| crystal | system | theory | remark | result |
|---|---|---|---|---|
| a-InZnO (In:Zn = 1:5) | Zn atom (bonded to 5 O; 2.56 Å from the defect) at interstitial H (charge +1; as a hydroxyl; nearest metals Zn at 2.2 Å, Zn at 2.4 Å, Zn at 2.5 Å, Zn at 2.6 Å and Zn at 3.0 Å) | HSE06 on r2SCAN geometries | such values missed their lab check; a learned potential made the glass; includes a lasting rearrangement of the glass | QCC C_Q for Zn-67 9.1 MHz |
| a-GaZnO (Ga:Zn = 1:1) | Zn atom (neighbours O at 1.94, 1.95 and 2.13 Å; H at 1.64 Å; nearest metal Ga at 2.99 Å; 1.64 Å from the defect) at interstitial H (charge -1; as H on metal; nearest metals Zn at 1.6 Å, Zn at 1.6 Å, Ga at 2.7 Å, Ga at 3.0 Å and Ga at 3.4 Å) | r²SCAN | such values missed their lab check; a learned potential made the glass; usually not the lowest form at this charge; includes a lasting rearrangement of the glass | QCC C_Q for Zn-67 18.6 MHz; asymmetry parameter η of the electric field gradient tensor 0.69 |
| non-crystalline In–Ga–Zn oxide with [In]:[Ga]:[Zn] = 1:3:6 | Zn atom (bonded to 4 O; to 5 O without the defect; 2.31 Å from the defect) at an O vacancy holding one H (charge +1; as H on metal; the missing O was bonded to 1 Ga and 3 Zn; nearest metals Ga at 1.8 Å, Zn at 2.0 Å, Zn at 2.3 Å, Zn at 2.8 Å and Ga at 3.4 Å) | HSE06 on r2SCAN geometries | such values missed their lab check; a learned potential made the glass; the sign means little, as η is near 1 | QCC C_Q for Zn-67 -41.4 MHz |
| a-InZnO (In:Zn = 1:2) | Zn atom (bonded to 4 O at 1.94 to 2.01 Å) (the lower in coupling of 2 such), sample 7, generated by quenching, no defect introduced | r2SCAN with semicore states | such values missed their lab check; a learned potential made the glass | QCC C_Q for Zn-67 -15.6 MHz |
| amorphous Ga-Zn oxide (Ga:Zn = 1:2) | Zn atom (bonded to 5 O; to 4 O without the defect; 2.69 Å from the defect) at interstitial H (charge -1; as a hydroxyl; nearest metals Zn at 2.3 Å, Zn at 2.4 Å, Zn at 2.6 Å, Zn at 2.7 Å and Ga at 3.0 Å) | LAK on r2SCAN geometries | such values missed their lab check; a learned potential made the glass; metals trap two of the electrons, and in HSE06 such forms are almost never as stable as charge +1; includes a lasting rearrangement of the glass | QCC C_Q for Zn-67 9.1 MHz |
| amorphous Ga-Zn oxide (Ga:Zn = 1:5) | Zn atom (bonded to 4 O; 3.44 Å from the defect) at an O vacancy holding two H (charge +2; as one H on metal and a hydroxyl; the missing O was bonded to 1 Ga and 3 Zn; nearest metals Ga at 1.7 Å, Zn at 2.1 Å, Zn at 2.1 Å, Zn at 2.3 Å and Zn at 3.4 Å) | HSE06 on r2SCAN geometries | such values missed their lab check; a learned potential made the glass; the sign means little, as η is near 1 | QCC C_Q for Zn-67 -14.9 MHz |
| a-InZnO (In:Zn = 2:1) | Zn atom (bonded to 4 O; 2.42 Å from the defect) at an O vacancy holding two H (charge +2; as one H on metal and a hydroxyl; the missing O was bonded to 4 In; nearest metals In at 1.9 Å, In at 2.4 Å, In at 2.5 Å, In at 2.9 Å and Zn at 3.5 Å) | HSE06 on r2SCAN geometries | such values missed their lab check; a learned potential made the glass | QCC C_Q for Zn-67 18.7 MHz |
| non-crystalline In–Ga–Zn oxide with [In]:[Ga]:[Zn] = 2:1:3 | Zn atom (with a share of the trapped electrons; neighbours O at 1.92, 1.97 and 1.97 Å; nearest metal In at 2.80 Å; 4.25 Å from the defect) at interstitial H (charge -1; as a hydroxyl; nearest metals Zn at 2.5 Å, In at 2.7 Å, Zn at 2.7 Å, Zn at 2.8 Å and In at 3.1 Å) | LAK on r2SCAN geometries | such values missed their lab check; a learned potential made the glass; metals trap two of the electrons, and in HSE06 such forms are almost never as stable as charge +1; includes a lasting rearrangement of the glass | QCC C_Q for Zn-67 27.5 MHz; asymmetry parameter η of the electric field gradient tensor 0.41 |